Simulation summary

orthorhombic Mg<sub>3</sub>CdO<sub>4</sub> (Cmmm, no. 65), N<sub>O</sub> defect (next to 1 Cd and 5 Mg), 1 of 16 replaced / LDA / total spin moment per cell 1 Bohr magnetons / maximum local spin moment 0.482 Bohr magnetons
Na2PdSe2 (Cmc21), Cl substituting for Se (site 2 of 2), 8.33% Cl / optB88-vdW / total spin moment per cell 0.947 Bohr magnetons / maximum local spin moment 0.194 Bohr magnetons
kesterite-type copper zinc germanium sulfide, substitutional selenium impurity at the copper site (SeCu) (site 2 of 2), substitution level 1/8 / HLE16 / total spin moment per cell 1 Bohr magnetons / maximum local spin moment 0.321 Bohr magnetons
In<sub>2</sub>S<sub>2</sub>Se, Sb<sub>Se</sub> defect in a sheet, x_Sb = 25% / LAK (remark: doubtful: the moment doesn't fit the electron count, so bands are partly filled on this k-mesh) / total spin moment per cell 0.778 Bohr magnetons / maximum local spin moment 0.188 Bohr magnetons
Ag3CuF8 (R-3m), neutral Cu-on-Ag antisite, 24-atom cell / GGA-PBEsol / total spin moment per cell 0.000 Bohr magnetons / maximum local spin moment 0.621 Bohr magnetons
B-Nb<sub>2</sub>O<sub>5</sub> (C2/c, no. 15), H<sub>O</sub> defect (next to 3 Nb), 1 of 20 replaced / r²SCAN / total spin moment per cell 1 Bohr magnetons / maximum local spin moment 0.296 Bohr magnetons
rhombohedral In<sub>3</sub>GaAl<sub>3</sub>N<sub>7</sub> (R3m, no. 160), V<sub>Al</sub><sup>0</sup> defect (site 2 of 3), 42-atom simulation cell / r²SCAN+D4 (remark: doubtful: the moment doesn't fit the electron count, so bands are partly filled on this k-mesh) / total spin moment per cell 2.777 Bohr magnetons / maximum local spin moment 0.647 Bohr magnetons
HfZrSn2S8 (P2/m), neutral Cu interstitial, 24-atom cell / MS2 (remark: doubtful) / total spin moment per cell 0.398 Bohr magnetons / maximum local spin moment 0.059 Bohr magnetons
elpasolite Cs2NaSbCl6, V_Sb^0 center, 40 atoms/cell / r²SCAN (remark: doubtful: two programs disagree under PBEsol) / total spin moment per cell 1 Bohr magnetons
FeF3 (I41/amd), Pb substituting for Fe, 1 in 8 / WC (remark: doubtful: the moment doesn't fit the electron count, so bands are partly filled on this k-mesh) / total spin moment per cell 4.202 Bohr magnetons / maximum local spin moment 3.993 Bohr magnetons
tetragonal Mg<sub>2</sub>CdHgSe<sub>4</sub> (I-42m, no. 121), Bi<sub>Se</sub> defect, 1 of 16 replaced / r²SCAN+D3(BJ)-ATM (remark: doubtful) / total spin moment per cell 0.333 Bohr magnetons / maximum local spin moment 0.109 Bohr magnetons
monoclinic Y<sub>2</sub>Se<sub>3</sub> (C2/m, no. 12), V<sub>Se</sub><sup>0</sup> defect (site 2 of 2), 30-atom simulation cell / r²SCAN (remark: doubtful: the moment doesn't fit the electron count, so bands are partly filled on this k-mesh) / total spin moment per cell 1.216 Bohr magnetons / maximum local spin moment 0.079 Bohr magnetons
Ca2Bi2O7 (Imma), Ti substituting for Bi (site 2 of 2), 1 in 8 / GGA-PBEsol / total spin moment per cell 1 Bohr magnetons / maximum local spin moment 0.128 Bohr magnetons
orthorhombic SrTiSi<sub>2</sub>O<sub>7</sub> (Cmcm, no. 63), Fe<sub>Ti</sub> defect, 1 of 4 replaced / AK13 / total spin moment per cell 4.002 Bohr magnetons / maximum local spin moment 3.198 Bohr magnetons
Hf2Zr2S7Se (P3m1), neutral Hf interstitial, 48-atom cell / HSE06+D3(BJ) (remark: doubtful) / total spin moment per cell 0.500 Bohr magnetons / maximum local spin moment 0.063 Bohr magnetons
tetragonal CuO (P4<sub>2</sub>/mmc, no. 131), Mn<sub>Cu</sub> defect, 1 of 16 replaced / HSE / total spin moment per cell 3.205 Bohr magnetons / maximum local spin moment 3.403 Bohr magnetons
triclinic Co<sub>2</sub>NiCu<sub>3</sub>Al<sub>6</sub> (P1, no. 1), Li<sub>Cu</sub> defect (site 2 of 3), 1 of 9 replaced / r²SCAN (remark: doubtful) / total spin moment per cell 3.713 Bohr magnetons
Cu3PSe4 (I-42m), Mo substituting for P, 1 in 5 / r²SCAN / total spin moment per cell 1 Bohr magnetons / maximum local spin moment 0.872 Bohr magnetons
tetragonal VMoO<sub>5</sub> (P4/n, no. 85), F<sub>O</sub> defect (1-fold site), x_F = 10% / LDA / total spin moment per cell 2.906 Bohr magnetons / maximum local spin moment 1.663 Bohr magnetons
Mn3Cu4Ge2 (P-62m), As substituting for Ge, 1 in 6 / GGA-PBEsol (remark: doubtful) / total spin moment per cell 27.91 Bohr magnetons
monoclinic Y<sub>3</sub>Ag<sub>4</sub>InS<sub>8</sub> (C2/m, no. 12), Co<sub>Ag</sub> defect (site 1 of 3), 1 of 8 replaced / GGA-PBEsol (remark: doubtful) / total spin moment per cell 2.004 Bohr magnetons
tetragonal GaNbO<sub>4</sub> (I-4, no. 82), Zn<sub>Ga</sub> defect, 1 of 4 replaced / vdW-DF-cx / total spin moment per cell 0.999 Bohr magnetons / maximum local spin moment 0.110 Bohr magnetons
hexagonal SnBr<sub>2</sub> (P6<sub>3</sub>/m, no. 176), Sn<sub>Br</sub><sup>0</sup> defect (2-fold site), 36-atom simulation cell / r²SCAN / total spin moment per cell 1 Bohr magnetons / maximum local spin moment 0.259 Bohr magnetons
orthorhombic BiCrO<sub>3</sub>, Sb<sub>Bi</sub> defect, 1 of 8 replaced / r²SCAN+rVV10 (remark: not the ground state) / total spin moment per cell 24 Bohr magnetons / maximum local spin moment 2.555 Bohr magnetons